Formula & System & Functional & Remark & Result \\
\hline
InGaZnO4 in the amorphous phase & O atom (neighbours Ga at 1.96 Å (which has 6 O), In at 2.10 Å (6 O), In at 2.14 Å (5 O); 2.59 Å from the defect) at interstitial H (charge -1; as H on metal; nearest metals In at 1.8 Å, In at 1.8 Å, Ga at 2.7 Å, Ga at 3.1 Å and In at 3.2 Å) & HSE06 ΔSCF on r²SCAN geometries & not checked against measurements; a learned potential made the glass; usually not the lowest form at this charge; without the cell's charged background, about 0.2 eV higher per unit of positive charge & XPS chemical shift ΔE_b of the O 1s level relative to its mean in the defect-free film -1.06 eV \\
OH-terminated α-cristobalite SiO2(101) bearing 4.9 single Si–OH groups per square nanometer & O atom (in C8H21HfO4; bonded to H, C and Hf; donating an H bond to O) of reacted Hf(OEt)4 (turned into C8H21HfO4 (with H from the slab, on O)), θ = 0.61 nm⁻² & PBEsol ΔSCF on r²SCAN+rVV10 geometries & not checked against measurements; other products may be lower & core-level O 1s binding-energy shift (relative to O bonded to C and Hf in gaseous Hf(OEt)4) 1.93 eV \\